Sc5SiSe5 (Cm) | r²SCAN | magnetization M: 0.00 μB/atom
AsMgNa (P4/nmm) | r²SCAN | magnetization M: 0.00 μB/atom
Cd2Ni3O8 (C2/m) | r2SCAN+U | magnetization M: 0.00 μB/atom
HfN (P6_3/mmc) | r²SCAN | magnetization M: 0.00 μB/atom